First-principles data

We ran B3LYP on Zn16Ga8PO16N7 (Pm) and found that its V/N is 12.4 Å3/atom.

When W6Mo (R-3) is calculated with r²SCAN, the V/N is 15.9 Å3/atom.